Formula & Space group & Functional & Remark & top zone-centre optical mode [1/cm] \\
\hline
Co4PdNi & No. 187 & PBEsol & without LO-TO splitting & 315 \\